First-principles data

MgSnO3 (R3c), V on Sn's site | r²SCAN with HSE06 band edges | E_c − ε(-/0): 0.38 eV
NbLaCa₂O₆ (R3), Zr on the La site (Zr_La) | r²SCAN with HSE06 band edges (remark: further charges may be stable) | E_c − ε(0/+): 0.89 eV
NbAlBaO₅ (C2/c), F on the O site (F_O), at (0.2, 0.43, 0.9), Wyckoff 8f | r²SCAN with HSE06 band edges (remark: further charges may be stable) | E_c − ε(0/+): 0.59 eV
TiLiF₅ (C2/c), H interstitial defect (Hᵢ) | r²SCAN with HSE06 band edges | E_c − ε(0/+): 1.00 eV | E_c − ε(-/0): 0.16 eV
Tl₂Rb₃I₅ (C2/m), Tl self-interstitial (Tlᵢ) | HSE06 | E_c − ε(-/0): 0.71 eV
Li₂OHI (Pnma), Ho on the Li site (Ho_Li) | r²SCAN with HSE06 band edges (remark: 4f levels left out) | E_c − ε(0/+): 0.96 eV | E_c − ε(-/0): 0.19 eV
Ba5V3O12F (P63/m), La on Ba's site, site 4f at 1/3 2/3 0.0 | r²SCAN with HSE06 band edges (remark: further charges may be stable) | E_c − ε(0/+): 0.80 eV
Mg₄Sb₂O₉ (P3̄c1), O vacancy (V_O), Wyck. 6f, x/a = 0.29, y/b = 0, z/c = 0.25 | DD-RSH-CAM | E_c − ε(2-/-): 0.17 eV
Nb₂ZrZnO₈ (P2), Nb-on-Zr antisite (Nb_Zr) | r²SCAN with HSE06 band edges | E_c − ε(0/+): 0.91 eV | E_c − ε(-/0): 0.62 eV
Tm₃B₅O₁₂ (Pmna), Zr on the Tm site (Zr_Tm), reduced coordinates (0.13, 0, 0), position 4e | r²SCAN with HSE06 band edges (remark: 4f levels left out) | E_c − ε(-/0): 0.21 eV
Dy2OS2 (P21/c), interstitial S | r²SCAN with HSE06 band edges (remark: further charges may be stable; 4f levels left out) | E_c − ε(2-/0): 1.14 eV
2H-AlAgO₂, Ti on the Al site (Ti_Al) | r²SCAN with HSE06 band edges (remark: further charges may be stable) | E_c − ε(0/+): 0.54 eV